Computed values

According to ωB97X-D3(BJ), gas-phase abstraction from Zn(CH₃)₂ by atomic oxygen to form Zn(CH₂)(CH₃) and OH has a Hirshfeld charge on the Zn in the first product of 0.46 e, a O-H distance (new bond in the second product) of 0.98 Å, a O-H Mayer bond order (new bond in the second product) of 0.99 and a Hirshfeld charge on the O in the second product of -0.17 e.